Compound, Symmetry, Theory, Remark, Result
Ni-Au-Bi compound NiAuBi2, "P-3m1, No. 164", r2SCAN meta-GGA, -, modulus of rigidity (G) 25.9 GPa; elastic modulus (E) 71 GPa
copper cobalt sulfide (Cu2CoS2), "I-4m2, No. 119", r²SCAN+rVV10, -, largest atomic magnetic moment 2.12 μ_B; magnetic polarization J 0.00 T; ferromagnetic stabilization energy relative to the lowest competing magnetic order -59 meV per magnetic atom
tungsten cobalt silicide (W4CoSi), "I422, No. 97", r2SCAN meta-GGA, -, largest atomic magnetic moment 0.54 μ_B; magnetic polarization J 0.11 T; Fermi-level spin polarization magnitude 23 %; ferromagnetic stabilization energy relative to the lowest competing magnetic order 2 meV per magnetic atom
manganese oxide (Mn2O3), "Immm, No. 71", r²SCAN+U, the magnetic order is undecided, net magnetization 0.00 μ_B/atom
Sc2S3-type Lu2Se3, -, HSE06 hybrid DFT, -, calculated Eg 1.97 eV
cesium manganese vanadium oxide (Cs2Mn2V2O9), "R-3m, No. 166", r²SCAN+U, -, cell volume per atom 17.4 A^3/atom
lithium barium tantalum selenide (LiBaTaSe4), "P2/m, No. 10", r²SCANh, -, calculated minimum vertical gap between the valence and conduction bands 0.73 eV; density 5.40 g/cm³; energy relative to competing phases 136 meV atom⁻¹
potassium sodium antimonide (KNa2Sb), "Fm-3m, No. 225", r²SCAN+rVV10, -, density 3.05 g/cm³; E_coh 2.08 eV/atom
MgB2N2, "R-3m, No. 166", HSE06 hybrid DFT, -, calculated minimum vertical gap between the valence and conduction bands 5.46 eV; density 3.44 g/cm³; energy relative to competing phases 436 meV atom⁻¹
potassium molybdenum sulfide (K2Mo3S13), "Cm, No. 8", r2SCAN meta-GGA, -, density 2.76 g/cm³; energy relative to competing phases 70 meV atom⁻¹; E_coh 3.86 eV/atom
barium strontium oxide (BaSrO2), "P-6m2, No. 187", HSEsol, -, calculated minimum vertical gap between the valence and conduction bands 4.22 eV; density 5.93 g/cm³; energy relative to competing phases 68 meV atom⁻¹
rubidium silver copper fluoride (Rb2AgCuF6), "P4/mbm, No. 127", r2SCAN meta-GGA, -, largest atomic magnetic moment 0.71 μ_B; magnetic polarization J 0.00 T; Fermi-level spin polarization magnitude 0.0 %; ferromagnetic stabilization energy relative to the lowest competing magnetic order -21 meV per magnetic atom
calcium tin hydride (Ca3SnH2), "Cmcm, No. 63", HSE06 hybrid DFT, -, calculated minimum vertical gap between the valence and conduction bands 0.55 eV
strontium bismuth scandium oxide (Sr2BiScO6), "Fm-3m, No. 225", r²SCANh, -, calculated Eg 3.76 eV
Pm-Mg-Cd-Bi compound PmMg9Cd6Bi11, "R3m, No. 160", r2SCAN meta-GGA, 4f moments left out, net magnetization 0.00 μ_B/atom
magnesium manganese chromium oxide (MgMn2Cr2O8), "C2/m, No. 12", r2SCAN meta-GGA, -, cell volume per atom 9.6 A^3/atom